Computed values

| Compound | Symmetry | System | Method | Result |
|---|---|---|---|---|
| wurtzite AlN | - | Au<sub>i</sub> | DD-RSH-CAM | distance between Au and its nearest neighbor N in the +3 charge state 2.16 Å; distance between Au and its nearest neighbor N in the +2 charge state 1.98 Å; distance between Au and its nearest neighbor N in the +1 charge state 1.96 Å; distance between Au and its nearest neighbor N in the -1 charge state 2.11 Å |
| wurtzite GaN | P63mc | Au on Ga's site | DD-RSH-CAM | distance between Au and its nearest neighbor N in the +1 charge state 2.13 Å; Au dopant offset from the lattice site at q = +1 0.02 Å; distance between Au and its nearest neighbor N in the 0 charge state 2.11 Å; Au dopant offset from the lattice site at q = 0 0.21 Å; distance between Au and its nearest neighbor N in the -1 charge state 2.14 Å; Au dopant offset from the lattice site at q = -1 0.20 Å |